Simulation summary

Co2Ga3 [P-3m1] by LDA (VWN) => DOS near EF (about ±0.2 eV) 0.827 states/eV per atom